Calculated properties

Compound & Symmetry & Theory & Hill shear modulus [GPa] & VRH Young's modulus [GPa] & Frequency of the highest optical mode at Γ in the computed cell [cm-1] & Mixing enthalpy with respect to P-4m2 CdGeAs2 and P-4m2 CdSnAs2 [meV/atom] & Polycrystalline Poisson's ratio ν (Hill average) & Longitudinal sound speed in the polycrystalline material [km/s] \\
\hline
Cd4SnGe3As8 & I-4m2 & PET-OMAD-S (machine-learned potential) & 23.00 & 60.76 & 252.9 & 3.598 & 0.321 & 3.963 \\